{"formula": "PbGeSi4N8", "sg": "I-4, no. 82", "xc": "GFN1-xTB (tight binding)", "elastic constant C13 [GPa]": 118.7, "elastic constant C33 [GPa]": 238.6, "elastic constant C44 [GPa]": 92.58, "ν_H": 0.291, "longitudinal wave velocity of the polycrystalline aggregate [km s⁻¹]": 7.179, "polycrystalline shear wave velocity [km s⁻¹]": 3.896}
{"formula": "V5HfCN5", "sg": "P3m1", "xc": "PET-OMAD-S (machine-learned potential)", "softest optical mode frequency at q = 0 (negative if unstable) [cm^-1]": 90.97}
{"formula": "InScTe2H2", "sg": "Pmm2, no. 25", "xc": "PBEsol", "calculated density [g/cm³]": 6.171, "lattice parameter a [Å]": 3.498, "unit-cell parameter b [Å]": 4.001, "c lattice constant [Å]": 8.017}
{"formula": "platinum silicide (PtSi)", "sg": "P6_3mc, no. 186", "xc": "PBE", "remark": "doubtful: it includes the strain energy of another functional's geometry", "energy relative to the Pnma phase [meV/atom]": 273.1}
{"formula": "ReMnS4", "sg": "P-1, no. 2", "case": "-2.25% uniaxial strain along [001]", "xc": "MACE-MPA-0+D3(BJ) (machine-learned potential)", "volume per atom [A^3/atom]": 17}
{"formula": "ordered Mg0.6Cd0.4O", "sg": "Immm, no. 71", "case": "+3% biaxial strain in the (001) plane", "xc": "PBE0+D3(BJ)", "remark": "doubtful: the step to a band edge, which was taken from another method's bands, may not hold here", "theoretical bandgap [eV]": 3.5}
{"formula": "magnesium germanium nitride (MgGeN2)", "sg": "P3m1, no. 156", "case": "-0.5% biaxial strain in the (0001) plane", "xc": "PBEsol", "remark": "doubtful: the gap is so narrow that the bands may be inverted", "CBM effective mass [m_e]": 0.11}
{"formula": "SnWS3Se", "sg": "P3m1, no. 156", "xc": "PBE", "remark": "doubtful: it includes the strain energy of another functional's geometry", "heat of formation [eV per atom]": -0.3}
{"formula": "B20 manganese monosilicide", "case": "+0.8% uniaxial strain along [111]", "xc": "r2SCAN", "remark": "doubtful: the run may have ended in a false, metastable or unconverged electronic or spin state", "N(E) within ~0.2 eV of E_F [states/eV per atom]": 0.494, "spin polarisation near the Fermi level [%]": 5.79, "largest atomic spin magnetic moment [μ_B]": 2.117, "measured": "unstrained MnSi (B20, P213): ordered moment 0.4 μB (for Mn, approximate, helical ordered state)"}
{"formula": "MoGeC2", "sg": "P3m1, no. 156", "case": "+4.5% uniaxial strain along [0001]", "xc": "PBEsol", "lattice parameter a [Å]": 3.150, "c lattice constant [Å]": 11.64, "calculated density [g/cm³]": 6.391, "mean distance to the closest neighbouring atom [Å]": 1.999, "minimum first-shell distance around Mo [Å]": 2.033, "longest Mo bond length in the first coordination shell [Å]": 2.123}
{"formula": "ordered ZnSe0.25Te0.75", "sg": "R3m, no. 160", "case": "+0.75% uniaxial strain along [0001]", "xc": "PBEsol+D3", "theoretical bandgap [eV]": 0.7}
{"formula": "CdHgBe2Te4", "sg": "P3m1", "xc": "PET-OMat-S (machine-learned potential)", "bulk modulus K [GPa]": 42}
{"formula": "Bi2Au3Ag3", "sg": "Pm, no. 6", "case": "at 1.5 GPa", "xc": "PBEsol", "calculated density [g/cm³]": 13.98, "mean distance to the closest neighbouring atom [Å]": 2.861, "average distance from the Au site to its first coordination shell [Å]": 2.948}
{"formula": "VHfS4", "case": "2D form, +1.6% uniaxial strain in its plane, at right angles to a shortest lattice vector, other dimensions held", "xc": "PBE", "net magnetic moment μ [μB/atom]": 0.2}
{"formula": "V6AsN2", "sg": "P312", "xc": "PW91", "heat of formation [eV per atom]": -0.5}
{"formula": "WNbN2Br2", "sg": "Cm, no. 8", "xc": "PBE+D3(BJ)", "N(E) within ~0.2 eV of E_F [states/eV per atom]": 0.300}
{"formula": "SnSi3", "sg": "P3m1", "case": "-0.8% biaxial strain in the (0001) plane", "xc": "PET-OMAD-S (machine-learned potential)", "volume per atom [A^3/atom]": 23}
{"formula": "Al3PAs2", "sg": "Imm2", "xc": "PBE", "static dielectric constant κ": 11}
{"formula": "Ni2CoFeSi8", "sg": "P4mm, no. 99", "xc": "PBE", "N(E) within ~0.4 eV of E_F [states/eV per atom]": 0.337}
{"formula": "Sn2CuAgNi4", "sg": "R-3m, no. 166", "xc": "PBE", "heat of formation [eV per atom]": -0.1}
{"formula": "AlGaO3", "sg": "Pnma", "case": "on the lattice of ScGaO3", "xc": "r2SCAN", "mean distance to the closest neighbouring atom [Å]": 1.876, "⟨d⟩ from the Al site to its 6 NNs [Å]": 2.153}
{"formula": "Mo2WHfN4", "sg": "P2/m, no. 10", "case": "at 8 GPa", "xc": "PET-MAD-S 1.6 (machine-learned potential)", "volume per atom [A^3/atom]": 10}
{"formula": "W3VGe2Si6", "sg": "Cm, no. 8", "xc": "r2SCAN", "remark": "doubtful: it includes the strain energy of another functional's geometry", "heat of formation [eV per atom]": -0.2}
{"formula": "AlBNP", "sg": "P3m1, no. 156", "xc": "HSE06", "theoretical bandgap [eV]": 2.1}